[r²SCAN on HSE06 geometries] monoclinic hafnium oxide, indium at the hafnium position next to zirconium at the hafnium position, charge +1, spin 1, about C1 symmetry, nucleus: O with 3 Hf at 2.10 to 2.15 Å and 1 O at 2.32 Å, 5.05 Å from the atom with the most spin (remark: in a test radical the isotropic part was over 25% off the all-electron value): isotropic hyperfine interaction with the oxygen-17 nucleus = -30.8 MHz, electron–nuclear dipolar coupling constant T for ¹⁷O (A∥ = A_iso + 2T) = -26.2 MHz
[HSE06 hybrid DFT] monoclinic zirconia (P21/c, #14), chromium at the zirconium position, charge -1, spin 3/2, about C1 symmetry, nucleus: O with 3 Zr at 2.08 to 2.14 Å, 2.79 Å from the atom with the most spin: isotropic hyperfine interaction with the oxygen-17 nucleus = -2.86 MHz, electron–nuclear dipolar coupling constant T for ¹⁷O (A∥ = A_iso + 2T) = -0.98 MHz, quadrupolar coupling constant χ of oxygen-17 = 1.99 MHz, quadrupolar asymmetry parameter ηQ = 0.36, atomic spin population (Voronoi partitioning) = 0.013 electrons, atomic s spin population ρs (PAW sphere) = 0.001 electrons
[r²SCAN on HSE06 geometries] bixbyite indium oxide, osmium at the indium position, charge +2, spin 3/2, on the In site with 6 O at a mean 2.18 Å, about S6 symmetry, nucleus: O with 4 In at 2.11 to 2.25 Å, 4.01 Å from the atom with the most spin, mean of 6 alike (remark: in a test radical the isotropic part was over 25% off the all-electron value): isotropic hyperfine interaction with the oxygen-17 nucleus = -0.74 MHz, electron–nuclear dipolar coupling constant T for ¹⁷O (A∥ = A_iso + 2T) = -0.27 MHz
[r²SCAN on HSE06 geometries] α-alumina (R-3c, #167), sulfur at the oxygen position, charge +1, spin 1/2, about C2 symmetry, nucleus: O with 4 Al at 1.87 to 2.07 Å, 2.69 Å from the atom with the most spin, mean of 2 alike (remark: this charge is never the stable one; in a test radical the isotropic part was over 25% off the all-electron value): isotropic hyperfine interaction with the oxygen-17 nucleus = -28.5 MHz, electron–nuclear dipolar coupling constant T for ¹⁷O (A∥ = A_iso + 2T) = -14.7 MHz
[HSE06 hybrid DFT] monoclinic gallium oxide, carbon at the oxygen position next to silicon at the gallium position, charge 0, spin 1/2, on the Ga site with 4 O at a mean 1.84 Å and the O site with 3 Ga at a mean 1.87 Å, about C1 symmetry, nucleus: O with 3 Ga at 1.85 to 1.94 Å, 2.97 Å from the atom with the most spin: isotropic hyperfine interaction with the oxygen-17 nucleus = -10.1 MHz, electron–nuclear dipolar coupling constant T for ¹⁷O (A∥ = A_iso + 2T) = -4.24 MHz, quadrupolar coupling constant χ of oxygen-17 = 6.70 MHz, quadrupolar asymmetry parameter ηQ = 0.09, atomic spin population (Voronoi partitioning) = 0.029 electrons, atomic s spin population ρs (PAW sphere) = 0.001 electrons
[DD-PBE0 on HSE06 geometries] low quartz (silica), zirconium at the silicon position next to a copper interstitial defect, charge 0, spin 1/2, about C1 symmetry, nucleus: O with 1 Si at 1.59 Å and 1 Zr at 2.00 Å, 2.44 Å from the atom with the most spin (remark: this charge is never the stable one): isotropic hyperfine interaction with the oxygen-17 nucleus = -45.6 MHz, electron–nuclear dipolar coupling constant T for ¹⁷O (A∥ = A_iso + 2T) = -14.8 MHz, quadrupolar coupling constant χ of oxygen-17 = -2.73 MHz, atomic spin population (Voronoi partitioning) = 0.102 electrons
[PBEsol on HSE06 geometries] C-type yttrium oxide, germanium at the yttrium position next to the oxygen self-interstitial, charge 0, spin 1/2, on the Y site with 6 O at a mean 2.28 Å, about C1 symmetry, nucleus: O with 3 Y at 2.17 to 2.44 Å and 1 O at 2.19 Å, part of the defect and with the most spin (remark: this charge is never the stable one): isotropic hyperfine interaction with the oxygen-17 nucleus = -27.0 MHz, electron–nuclear dipolar coupling constant T for ¹⁷O (A∥ = A_iso + 2T) = -98.0 MHz, quadrupolar coupling constant χ of oxygen-17 = -9.57 MHz, atomic spin population (Voronoi partitioning) = 0.630 electrons
[r²SCAN on HSE06 geometries] rutile germanium dioxide, manganese at the germanium position, charge 0, spin 3/2, about D2h symmetry, nucleus: O with 3 Ge at 1.88 to 1.91 Å, 3.93 Å from the atom with the most spin, mean of 8 alike (remark: in a test radical the isotropic part was over 25% off the all-electron value): isotropic hyperfine interaction with the oxygen-17 nucleus = -0.38 MHz, electron–nuclear dipolar coupling constant T for ¹⁷O (A∥ = A_iso + 2T) = -0.26 MHz
[DD-PBE0 on HSE06 geometries] rock-salt magnesium oxide, lithium at the magnesium position next to nitrogen at the oxygen position, charge -1, spin 1/2, about C4v symmetry, nucleus: O with 1 Li at 2.04 Å and 5 Mg at 2.04 to 2.08 Å, 4.27 Å from the atom with the most spin: isotropic hyperfine interaction with the oxygen-17 nucleus = -0.41 MHz, electron–nuclear dipolar coupling constant T for ¹⁷O (A∥ = A_iso + 2T) = -0.27 MHz, quadrupolar coupling constant χ of oxygen-17 = 0.61 MHz, atomic spin population (Voronoi partitioning) = 0.001 electrons
[DD-PBE0 on HSE06 geometries] zircon (ZrSiO4), aluminum at the silicon position next to a hydrogen interstitial defect, charge +1, spin 1/2, about C1 symmetry, nucleus: O with 1 Si at 1.63 Å and 2 Zr at 2.13 to 2.34 Å, 2.68 Å from the atom with the most spin: isotropic hyperfine interaction with the oxygen-17 nucleus = -9.99 MHz, electron–nuclear dipolar coupling constant T for ¹⁷O (A∥ = A_iso + 2T) = -10.2 MHz, quadrupolar coupling constant χ of oxygen-17 = 3.08 MHz, atomic spin population (Voronoi partitioning) = 0.056 electrons
[HSE06 hybrid DFT] hafnon (hafnium silicate), aluminum at the silicon position next to fluorine at the oxygen position, charge -1, spin 1/2, about Cs symmetry, nucleus: O with 1 Si at 1.60 Å and 2 Hf at 2.14 to 2.18 Å, 2.14 Å from the atom with the most spin (remark: this charge is never the stable one): isotropic hyperfine interaction with the oxygen-17 nucleus = 8.52 MHz, electron–nuclear dipolar coupling constant T for ¹⁷O (A∥ = A_iso + 2T) = -2.17 MHz, atomic spin population (Voronoi partitioning) = 0.051 electrons, atomic s spin population ρs (PAW sphere) = -0.001 electrons, Np↑ − Np↓ in the atom's PAW sphere = 0.001 electrons
[HSE06 hybrid DFT] HfZrO4 (Pc), C on O's site next to Mg on Hf's site, polar orthorhombic phase, Hf and Zr in alternate (001) planes, charge +1, spin 1/2, on the O site with 2 Hf and 1 Zr at a mean 2.11 Å, about C1 symmetry, nucleus: O with 1 C at 1.41 Å, 2 Zr at 2.17 to 2.34 Å and 1 Mg at 2.31 Å, 1.41 Å from the atom with the most spin (remark: this charge is never the stable one): isotropic hyperfine interaction with the oxygen-17 nucleus = -11.7 MHz, electron–nuclear dipolar coupling constant T for ¹⁷O (A∥ = A_iso + 2T) = -13.9 MHz, quadrupolar coupling constant χ of oxygen-17 = -7.64 MHz, quadrupolar asymmetry parameter ηQ = 0.54, atomic spin population (Voronoi partitioning) = 0.080 electrons, atomic s spin population ρs (PAW sphere) = 0.002 electrons
[PBEsol on HSE06 geometries] wurtzite zinc oxide, copper at the zinc position next to a lithium interstitial defect, charge +1, spin 1/2, about C1 symmetry, nucleus: O with 1 Cu at 1.89 Å and 3 Zn at 1.98 to 2.04 Å, 1.89 Å from the atom with the most spin: isotropic hyperfine interaction with the oxygen-17 nucleus = -15.7 MHz, electron–nuclear dipolar coupling constant T for ¹⁷O (A∥ = A_iso + 2T) = -17.1 MHz, quadrupolar coupling constant χ of oxygen-17 = -1.90 MHz, atomic spin population (Voronoi partitioning) = 0.105 electrons